Crystal; System; Method; Remark; Result
step RuCl4* + H* → RuCl3* + HCl* on RuAl(100) with Al termination; -; harmonic transition-state theory on r2SCAN+rVV10//rev-vdW-DF2; "the same calculation in rev-vdW-DF2 missed its lab check on barriers; only an estimate, as no saddle converged"; "log10 of the forward rate constant in s⁻¹ (200 °C, per site at unit coverages) -14.6; log10 of the forward rate constant in s⁻¹ (300 °C, per site at unit coverages) -9.4; log10 of the forward rate constant in s⁻¹ (400 °C, per site at unit coverages) -5.7"
the reaction CHCHCHCHCH* → CHCHCH* + C2H2* on Si-terminated MnP-type RhSi(011) (axes b < a < c); -; harmonic transition-state theory on optB88-vdW//rev-vdW-DF2; the same calculation in rev-vdW-DF2 missed its lab check on barriers; "log10 of the forward rate constant in s⁻¹ (200 °C) 1.6; log10 of the forward rate constant in s⁻¹ (300 °C) 3.7; log10 of the forward rate constant in s⁻¹ (400 °C) 5.2; log10 of the backward rate constant in s⁻¹ (300 °C, per site at unit coverages) 1.5"
adsorbate reaction SiCl* + H* ⟶ HCl* + Si* on the (111) surface of iridium; -; harmonic transition-state theory on RPBE//rev-vdW-DF2; -; "log10 of the forward rate constant in s⁻¹ (200 °C, per site at unit coverages) -6.8; log10 of the forward rate constant in s⁻¹ (300 °C, per site at unit coverages) -3.4; log10 of the forward rate constant in s⁻¹ (400 °C, per site at unit coverages) -0.9; log10 of the backward rate constant in s⁻¹ (300 °C, per site at unit coverages) 11.9"
the reaction Ru(CH2CHCH2)2(cod)* → Ru(CH2CHCH2)(CH2CHCH)(cod)* + H* on Ru(0001); cod: 1,5-cyclooctadiene; harmonic transition-state theory on RPBE//rev-vdW-DF2; "it probably has a faster way to split; the reactant is unbound in this method, so this means little"; "log10 of the forward rate constant in s⁻¹ (200 °C) 11.5; log10 of the forward rate constant in s⁻¹ (300 °C) 11.7; log10 of the forward rate constant in s⁻¹ (400 °C) 11.9"
reaction cyclo[CH(Si)CHCHCHCH]* → (Cp)* + Si* on Ni-terminated δ-Ni2Si(100) (axes b < a < c); -; harmonic transition-state theory on r2SCAN+rVV10//rev-vdW-DF2; the same calculation in rev-vdW-DF2 missed its lab check on barriers; "log10 of the forward rate constant in s⁻¹ (200 °C) 5.4; log10 of the forward rate constant in s⁻¹ (300 °C) 6.9; log10 of the forward rate constant in s⁻¹ (400 °C) 7.9"
reaction Ti(N(CH3)2)2(NH2)Cl2* → Ti(N(CH3)2)2(NH2)Cl* + Cl* on N/Ti-terminated TiN(100); -; harmonic transition-state theory on r2SCAN+rVV10//rev-vdW-DF2; the same calculation in rev-vdW-DF2 missed its lab check on barriers; "log10 of the forward rate constant in s⁻¹ (200 °C) 5.9; log10 of the forward rate constant in s⁻¹ (300 °C) 7.1; log10 of the forward rate constant in s⁻¹ (400 °C) 8.0; log10 of the backward rate constant in s⁻¹ (300 °C, per site at unit coverages) 5.7"
the reaction CH3CH2CH2CH3* → CH3CH2CH2CH2* + H* on Co/Si-terminated CoSi(100); -; harmonic transition-state theory on rev-vdW-DF2; "this method missed its lab check on barriers; the barrier may be too low, as DFT didn't follow the whole path"; "log10 of the forward rate constant in s⁻¹ (200 °C) 4.9; log10 of the forward rate constant in s⁻¹ (300 °C) 6.2; log10 of the forward rate constant in s⁻¹ (400 °C) 7.1; log10 of the backward rate constant in s⁻¹ (300 °C, per site at unit coverages) 7.2; log10 of the reaction probability per collision from the gas (300 °C) -4.9"
*RhCl(PF3)2 + *Si → *Rh(PF3)2 + *SiCl on Rh(211); -; harmonic transition-state theory on optB88-vdW//rev-vdW-DF2; "the same calculation in rev-vdW-DF2 missed its lab check on barriers; a bond is so stretched that an adsorbate may be little more than its pieces; the barrier may be far too high, as the path may not begin at the reactant's lowest pose; only an estimate, as no saddle converged; further bonds break past the saddle"; "log10 of the forward rate constant in s⁻¹ (200 °C, per site at unit coverages) 0.4; log10 of the forward rate constant in s⁻¹ (300 °C, per site at unit coverages) 2.5; log10 of the forward rate constant in s⁻¹ (400 °C, per site at unit coverages) 4.0"